Calculated properties

amorphous HfO2 with 6.7 OH per nm², HfCl4 adsorbed, 1.19 nm² cell by optB88-vdW//r2SCAN+rVV10 (remark: not checked against measurements; one patch of a glass that a learned potential made) => energy of molecular adsorption, with negative values meaning bound -2.59 eV
clean Cu(111), tetrakis(dimethylamido)hafnium adsorbed on a full inhibitor layer of acetylacetone (enol) (bound by Hacac → C5H7O2* + ½ H2; 2.7 per nm²), supercell area of 1.48 nm² by rev-vdW-DF2//r2SCAN+rVV10 (remark: not checked against measurements; includes a rearrangement of the surface; the inhibitors move aside, over an unknown barrier) => energy of molecular adsorption, with negative values meaning bound -1.16 eV